{"compound": "molybdenum", "space_group": "Im-3m", "system": "[1-11] step on the (110) surface, single-layer height, without reconstruction", "method": "GGA-PBEsol", "remark": "not checked against measurements; not resolved from the numerical error", "step-step repulsion strength A (energy per length A/w² at step spacing w) [meV Å]": -49}